First-principles data

[r²SCAN on HSE06 geometries] antiferrodistortive TiSrO3, Co on the Ti site (Co_Ti), charge +1, spin 1, about C1 symmetry, nucleus: Sr with 12 O at 2.66 to 2.87 Å, 3.33 Å from the atom with the most spin, mean of 3 alike (remark: a lower, rearranged state exists; some of the distortion may be the host's own): nuclear quadrupole coupling constant of ⁸⁷Sr = 6.20 MHz, net spin within the atom's Voronoi cell = 0.002 electrons
[r²SCAN on HSE06 geometries] baddeleyite-type HfO2, Sr–Li complex (Sr_Hf–Li_i), charge 0, spin 1/2, about C1 symmetry, nucleus: Sr with 7 O at 2.27 to 2.52 Å, part of the defect, 4.43 Å from the atom with the most spin (remark: this charge is never the stable one): nuclear quadrupole coupling constant of ⁸⁷Sr = 82.2 MHz, net spin within the atom's Voronoi cell = 0.010 electrons